Simulation summary

Formula	Space group	Method	Elastic stiffness constant C44 [GPa]	Isotropic Poisson ratio (VRH)	Longitudinal acoustic velocity (polycrystalline average) [km s⁻¹]	Transverse wave speed cT in a polycrystalline solid [km s⁻¹]	Elastic-constant Debye temperature TD [K]
Ca2CdZnO4	P4/mmm	SevenNet-l3i5 (machine-learned potential)	62.17	0.285	6.346	3.478	489.8